Q: What does r²SCAN+rVV10 give for ordered Rb0.5Li0.5SrBr3 in No. 146?
A: The nearest-neighbour bond length d(Li–Br) is 2.80 Å, the nearest-neighbour bond length d(Sr–Br) is 2.99 Å and the nearest-neighbour bond length d(Rb–Br) is 3.26 Å.